Calculated properties

Crystal  Symmetry  Theory  Electrons per atom (filled shells, Hf 5d)  Band centre from the Fermi level (filled shells, Hf 5d) [eV]  Electrons per atom (filled shells, Zn 3d)  Band centre from the Fermi level (filled shells, Zn 3d) [eV]
Mg2HfZn6  Immm  r2SCAN  3.9  -2.06  10  -7.64